Within r2SCAN+D3(BJ), a (11-20)-oriented surface of CaSiGe (R3m) (film 5.8 angstroms in thickness) is found to have a mean density of states in a window of roughly ±0.2 eV centred on EF of 0.759 states/eV per atom.
A (110) film of Rh (about 13 Å thick, with Ru for the outermost Rh) was studied in DFT-PBE, where its mean density of states in a window of roughly ±0.2 eV centred on EF equals 1.469 states/eV per atom.
Nb2V2CN3 (Cm) was studied in DFT-r2SCAN, where its mean density of states in a window of roughly ±0.2 eV centred on EF equals 0.431 states/eV per atom.
A (10-10)-oriented surface of vanadium aluminium carbide MAX phase (film 5.0 angstroms in thickness) was studied in DFT-PBE (remark: doubtful), where its mean density of states in a window of roughly ±0.2 eV centred on EF equals 0.676 states/eV per atom.
Within rVV10, a (100)-oriented surface of Cu2Sb-type manganese aluminum germanide (P4/nmm) (film 7.7 angstroms in thickness) is found to have a mean density of states in a window of roughly ±0.2 eV centred on EF of 0.664 states/eV per atom, a spin polarisation of the electronic states near the Fermi level of -15.60 % and a highest spin moment of any atom of 2.430 μB.
Mn2FeNi (P4mm) was studied in DFT (LDA) (remark: doubtful), where its mean density of states in a window of roughly ±0.2 eV centred on EF equals 1.371 states/eV per atom, its Fermi velocity averaged over the Fermi surface equals 2.569 10⁵ m/s, its spin polarisation of the electronic states near the Fermi level equals 13.76 % and its highest spin moment of any atom equals 1.510 μB.
Within revPBE, a (11-20)-oriented surface of Fe3CoPtNi (P3m1) (film 7.9 angstroms in thickness) is found to have a mean density of states in a window of roughly ±0.2 eV centred on EF of 0.885 states/eV per atom, a spin polarisation of the electronic states near the Fermi level of -57.47 % and a highest spin moment of any atom of 2.873 μB.
Within DFT-PBE, a (100)-oriented surface of LaAuAl3 (I4mm) (film 8.8 angstroms in thickness) is found to have a mean density of states in a window of roughly ±0.2 eV centred on EF of 0.641 states/eV per atom.
Within DFT-PBE, the (101) surface of Cu2TlTe2 (I4/mmm) (11.7 Å film) is found to have a mean density of states in a window of roughly ±0.2 eV centred on EF of 0.437 states/eV per atom.
VSnSe4 (P2/m) was studied in DFT (LDA), where its mean density of states in a window of roughly ±0.2 eV centred on EF equals 0.643 states/eV per atom, its spin polarisation of the electronic states near the Fermi level equals 52.47 % and its highest spin moment of any atom equals 0.854 μB.
Within DFT-PBE, a (100)-oriented surface of TiGeSi (C2/c) (film 6.4 angstroms in thickness) is found to have a mean density of states in a window of roughly ±0.2 eV centred on EF of 0.644 states/eV per atom.
A (010) film of TaNb3Ru4 (about 12 Å thick (on the ordered crystal's own axes), with V for the outermost Nb) was studied in rev-vdW-DF2, where its mean density of states in a window of roughly ±0.2 eV centred on EF equals 0.924 states/eV per atom.
Within DFT-PBE, the (0001) surface of 4H-Ag (P63/mmc) (16.3 Å film) is found to have a mean density of states in a window of roughly ±0.2 eV centred on EF of 0.290 states/eV per atom.
A slab model of the (001) surface of manganese ditelluride (approximately 8 Å thick, with Ti on the outermost Mn sites) was studied in DFT-PBE (remark: doubtful), where its mean density of states in a window of roughly ±0.2 eV centred on EF equals 0.258 states/eV per atom and its spin polarisation of the electronic states near the Fermi level equals -12.45 %.
Within DFT-PBE, a (110) film of FeAl (about 8 Å thick, with Rh for the outermost Al) is found to have a mean density of states in a window of roughly ±0.2 eV centred on EF of 1.067 states/eV per atom, a spin polarisation of the electronic states near the Fermi level of -46.81 % and a highest spin moment of any atom of 2.963 μB.
A (10-10)-oriented surface of anti-CdI2-type disilver monofluoride (film 10.2 angstroms in thickness) was studied in DFT-PBE, where its mean density of states in a window of roughly ±0.2 eV centred on EF equals 0.100 states/eV per atom.
Within r2SCAN+rVV10, Fe3Ni2 (C2/m) is found to have a mean density of states in a window of roughly ±0.2 eV centred on EF of 0.750 states/eV per atom, a spin polarisation of the electronic states near the Fermi level of -63.55 % and a highest spin moment of any atom of 2.882 μB. When Fe0.6Ni0.4 (alloy, Fm-3m) is measured, the ordered moment is 2.44 μB (polycrystal, for Fe, 298 K, disordered, neutron scattering).
The (010) surface of Y2Al3SnSi (Cm) (10.3 Å film) was studied in DFT-r2SCAN, where its mean density of states in a window of roughly ±0.2 eV centred on EF equals 0.429 states/eV per atom.
Within PBE+D3(BJ), AlVSe2S2 (Pm) is found to have a mean density of states in a window of roughly ±0.2 eV centred on EF of 0.405 states/eV per atom, a spin polarisation of the electronic states near the Fermi level of 35.89 % and a highest spin moment of any atom of 0.338 μB.
Within vdW-DF-C09, a (10-10)-oriented surface of ReRu (R-3m) (film 5.5 angstroms in thickness) is found to have a mean density of states in a window of roughly ±0.2 eV centred on EF of 1.178 states/eV per atom.
ThOs2Si2 (I4/mmm) was studied in rVV10, where its mean density of states in a window of roughly ±0.2 eV centred on EF equals 0.521 states/eV per atom.
Within DFT-PBEsol, the (110) surface of B2 YRh (Pm-3m) (19.1 Å film) is found to have a mean density of states in a window of roughly ±0.2 eV centred on EF of 0.613 states/eV per atom.
Within DFT-PBEsol, rock salt lutetium monosulfide is found to have a mean density of states in a window of roughly ±0.2 eV centred on EF of 0.406 states/eV per atom and a Fermi velocity averaged over the Fermi surface of 9.551 10⁵ m/s.
Within DFT-r2SCAN, Pd3PtTe4 (P-3m1) is found to have a mean density of states in a window of roughly ±0.2 eV centred on EF of 0.462 states/eV per atom.
Ti2Cu (I4/mmm) was studied in DFT-r2SCAN, where its mean density of states in a window of roughly ±0.2 eV centred on EF equals 0.473 states/eV per atom and its Fermi velocity averaged over the Fermi surface equals 3.608 10⁵ m/s.
A (010)-oriented surface of TiMoCo (Ima2) (film 5.8 angstroms in thickness) was studied in DFT-PBEsol, where its mean density of states in a window of roughly ±0.2 eV centred on EF equals 1.533 states/eV per atom.
Within DFT-PBEsol, TiPtSi2 (Pmn21) is found to have a mean density of states in a window of roughly ±0.2 eV centred on EF of 0.365 states/eV per atom.
2H-gold was studied in DFT-PBE, where its mean density of states in a window of roughly ±0.2 eV centred on EF equals 0.299 states/eV per atom and its Fermi velocity averaged over the Fermi surface equals 12.96 10⁵ m/s.
The (11-20) surface of CoPtSi4 (R-3m) (7.8 Å film) was studied in r2SCAN+rVV10, where its mean density of states in a window of roughly ±0.2 eV centred on EF equals 0.360 states/eV per atom.
Within DFT-r2SCAN, the (100) surface of In (I4/mmm) (13.4 Å film) is found to have a mean density of states in a window of roughly ±0.2 eV centred on EF of 0.512 states/eV per atom.
A slab model of the (0001) surface of FeRu3 (roughly 8 angstroms thick) was studied in DFT-PBE (remark: doubtful), where its mean density of states in a window of roughly ±0.2 eV centred on EF equals 1.325 states/eV per atom.
HfNi2GaAs (I4mm) was studied in DFT-PBE, where its mean density of states in a window of roughly ±0.2 eV centred on EF equals 0.597 states/eV per atom.